First-principles data

zinc-blende SiGe [F-43m] / DFT-PBE / shear modulus (Hill average): 56.89 GPa / Young's modulus (Hill average): 135.9 GPa / energy of mixing from Si and Ge in the Fd-3m structure: 27.65 meV/atom / Poisson's ratio (Hill average): 0.194 / longitudinal speed of sound in a polycrystal: 6.289 km/s / transverse speed of sound in a polycrystal: 3.874 km/s
LiScTe$_{4}$ [P2$_{1}$/c] / PET-OMAD-S (machine-learned potential) / shear modulus (Hill average): 16.67 GPa / Young's modulus (Hill average): 42.77 GPa / Poisson's ratio (Hill average): 0.283 / longitudinal speed of sound in a polycrystal: 3.145 km/s / transverse speed of sound in a polycrystal: 1.730 km/s / elastic Debye temperature: 189.2 K
Cs$_{3}$ScV$_{2}$O$_{8}$ [P$\bar{3}$m1] / CHGNet 0.3.0 (machine-learned potential) / shear modulus (Hill average): 16.22 GPa / Young's modulus (Hill average): 42.75 GPa / elastic constant C11: 92.49 GPa / elastic constant C12: 40.48 GPa / elastic constant C13: 22.61 GPa / elastic constant C33: 38.49 GPa
HfZrN2 [P-6m2] / PET-MAD-S 1.6 (machine-learned potential) / shear modulus (Hill average): 172.2 GPa / Young's modulus (Hill average): 411.2 GPa / elastic constant C11: 462.9 GPa / elastic constant C12: 87.93 GPa / elastic constant C13: 101.2 GPa / elastic constant C33: 514.2 GPa
InGaNSb [P3m1] / MACE-MPA-0 (machine-learned potential) / shear modulus (Hill average): 19.99 GPa / Young's modulus (Hill average): 53.54 GPa / elastic constant C11: 73.89 GPa / elastic constant C12: 41.32 GPa / elastic constant C13: 40.68 GPa / elastic constant C33: 113.6 GPa
In$_{4}$PAs$_{3}$ [Pmm2] / GFN1-xTB (tight binding) / shear modulus (Hill average): 15.22 GPa / Young's modulus (Hill average): 41.88 GPa / Poisson's ratio (Hill average): 0.376 / Vickers hardness (empirical estimate): 2.298 GPa / longitudinal speed of sound in a polycrystal: 3.777 km/s / transverse speed of sound in a polycrystal: 1.685 km/s
V2Fe2BiSb [P-4m2] / DFT-PBEsol / shear modulus (Hill average): 44.37 GPa / Young's modulus (Hill average): 122.3 GPa / energy of mixing from VFeSb and VFeBi in the F-43m structure: 4.584 meV/atom / Poisson's ratio (Hill average): 0.378 / longitudinal speed of sound in a polycrystal: 4.928 km/s / transverse speed of sound in a polycrystal: 2.182 km/s
InGa5AsP2Sb3 [Cm] / SevenNet-l3i5 (machine-learned potential) / shear modulus (Hill average): 26.19 GPa / Young's modulus (Hill average): 66.74 GPa / highest zone-centre vibration of the computed cell: 331.1 cm⁻¹ / energy of mixing from InGa5As3Sb3 and InGa5P3Sb3 in the Cm structure: -3.034 meV/atom